| Formula | Symmetry | System | Theory | Remark | Net spin on all the C atoms [electrons] | Net spin on all the S atoms [electrons] | Net spin on all the Si atoms [electrons] |
|---|---|---|---|---|---|---|---|
| 4H-SiC | P63mc | Si vacancy next to a S substitutional on C, 4H host, Si-sublattice h site and C-sublattice k site, +1 charge state, spin-3/2, near-Cs symmetry | HSE06 | a state with opposed spins is lower; the ground state is unsure | 2.73 | 0.10 | 0.18 |